DFT results

compound, symmetry, theory, result, measured
Fe12As3P4, P-6, GGA-PBE, largest local magnetic moment (spin contribution) 2.180 Bohr magnetons, -
delafossite CuYO2, R-3m, GGA-PBE, theoretical band-gap energy 2.59 eV, CuYO2 (phase not stated): optical gap = 3.5 eV
WMoSe2Te2, P3m1, PBE+D3(BJ), orientationally averaged effective hole mass (harmonic average) 1.039 m_0, -
rhombohedral AlGa3AsP3, R3m, GGA-PBEsol, orientationally averaged effective hole mass (harmonic average) 0.213 m_0, -